When CaLaGdCu6 in P6/mmm is calculated with GGA-PBEsol, the mass density is 7.048 g/cm3, the mean NN distance is 2.629 angstrom, the cell parameter a is 7.303 angstrom and the c-axis lattice parameter is 7.321 angstrom.

When cubic LaNi7O12 in Im-3 is calculated with r²SCAN, the mass density is 6.574 g/cm3, the mean NN distance is 1.911 angstrom, the cell parameter a is 7.209 angstrom and the average of the 12 shortest interatomic distances from the La site is 2.599 angstrom.